CdHg3Te4 [Pmm2] by PBE0 => calculated bandgap energy 0.82 eV
KICl2 [R-3m, No. 166] by RPA@r2SCAN => heat of formation -1.24 eV/atom